Task: estimate the r2SCAN+rVV10 result for a freestanding HfO2 membrane with (110) faces and 6 cation layers, derived from the tetragonal P42/nmc polymorph (indexed to lattice parameters 3.6, 3.6 and 5.2 Å, peroxo groups on both faces, from 1 added O per 26 Å² cell on each) (remark: not checked against measurements; it may have no barrier to the lower form; only metastable).
Answer: polar displacement of the cations relative to the anions in the film's middle (in-plane magnitude) 0.047 Å and polar displacement of the cations relative to the anions in the film's middle (out-of-plane magnitude) 0.000 Å

Q: What does r2SCAN+rVV10 give for a free-standing α-Al2O3(01-12) slab (corundum, R-3c) with 3 cation layers (bare slab, Miller indices for a 4.8 × 4.8 × 13.0 Å cell) (remark: not checked against measurements)?
A: The polar displacement of the cations relative to the anions in the film's middle (in-plane magnitude) is 0.028 Å and the polar displacement of the cations relative to the anions in the film's middle (out-of-plane magnitude) is 0.025 Å.

Task: estimate the r2SCAN+rVV10 result for a freestanding Hf0.5Zr0.5O2 membrane with (101) faces and 5 cation layers, derived from the tetragonal P42/nmc polymorph (Miller indices referred to a 3.6 × 3.6 × 5.2 Å cell, alternating Hf and Zr planes, 4 O adsorbed as peroxide per 45 Å² cell on each surface) (remark: not checked against measurements; it may have no barrier to the lower form; only metastable).
Answer: polar displacement of the cations relative to the anions in the film's middle (in-plane magnitude) 0.068 Å and polar displacement of the cations relative to the anions in the film's middle (out-of-plane magnitude) 0.013 Å

Task: estimate the r2SCAN+rVV10 result for a free-standing (100) film of 6 cation layers cut from non-polar orthorhombic (Pbcn) ZrO2 (indexed on a 5.0 × 5.6 × 5.2 Å cell, bare) (remark: not checked against measurements; the Pbcn crystal isn't quite a minimum; it may have no barrier to the lower form; only metastable).
Answer: polar displacement of the cations relative to the anions in the film's middle (in-plane magnitude) 0.188 Å and polar displacement of the cations relative to the anions in the film's middle (out-of-plane magnitude) 0.013 Å

Task: estimate the r2SCAN+rVV10 result for a free-standing (110) film of 3 cation layers cut from zinc blende (F-43m) ZnO (bare slab, Miller indices for a 4.5 × 4.5 × 4.5 Å cell) (remark: not checked against measurements).
Answer: polar displacement of the cations relative to the anions in the film's middle (in-plane magnitude) 0.126 Å and polar displacement of the cations relative to the anions in the film's middle (out-of-plane magnitude) 0.000 Å

Q: What does r2SCAN+rVV10 give for a free-standing TiO2(110) thin film (rutile, P42/mnm, 4 cation layers) (both in-plane lattice parameters strained by +2%, bare faces) (remark: not checked against measurements)?
A: The polar displacement of the cations relative to the anions in the film's middle (in-plane magnitude) is 0.094 Å and the polar displacement of the cations relative to the anions in the film's middle (out-of-plane magnitude) is 0.000 Å.

Task: estimate the r2SCAN+rVV10 result for a free-standing α-Ga2O3(11-20) slab (corundum, R-3c) with 4 cation layers (bare slab, Miller indices for a 5.0 × 5.0 × 13.4 Å cell) (remark: not checked against measurements; it may have no barrier to the lower form; only metastable).
Answer: polar displacement of the cations relative to the anions in the film's middle (in-plane magnitude) 0.102 Å and polar displacement of the cations relative to the anions in the film's middle (out-of-plane magnitude) 0.004 Å